When WRu2Ni3Al4 (space group P4mm) (+3% uniaxial strain along [110], other dimensions held) is calculated with DFT-r2SCAN (remark: doubtful), the ΔE vs. the undeformed cell is 11.46 meV/atom. We ran SevenNet-0 (machine-learned potential) on ScPt$_{2}$Ga$_{7}$ (space group I4/mmm) ((110)-plane biaxial strain: -2.4%) and found that its ΔE vs. the undeformed cell is 3.136 meV/atom and its mean biaxial stress (tension positive) is -1.066 GPa.